First-principles data

compound & system & method & remark & single stable charge state over the full range of E_F in the Si gap [e] \\
\hline
Si dangling bond (backed by two Si and one O) with added F near the interface of HfO2/SiO2 on Si(001) (model 2) & at a depth of 0.6 Å in Si, measured from interface 1 between its upper (001) face and SiO2 & r2SCAN meta-GGA & one site in one model; shallow levels aren't counted; a lower structure may be missing & 0.00 \\
interstitial O near the interface of SiO2 on Si(001) (model 2) & 2.4 Å into the Si from interface 1, bonded to 2 Si at charge 0 & r2SCAN meta-GGA & one site in one model; shallow levels aren't counted & 0.00 \\
Si on Hf's site near the interface of HfO2 on Si(001) & 3.1 Å inside amorphous HfO2 from interface 1 between HfO2 and the upper (001) surface of Si, 6-fold O-coordinated site & HISS & one site in one model; shallow levels aren't counted & 0.00 \\